DFT results

Within DD-r2SCAN, Pb on Ga's site in beta-Ga2O3 (space group C2/m) (on the Ga site with 6 O neighbours at a mean 2.00 Å, net spin 1 μB at charge 0 and 0 μB at charge -1) (remark: one charge is never the lowest (negative U); the host also self-traps holes; such barriers missed their lab check, and real ones can be far lower) is found to have a classical barrier for hole capture at charge state -1 (configuration-coordinate diagram) of 2.36 eV and a Marcus barrier for hole capture in charge state -1 of 1.81 eV.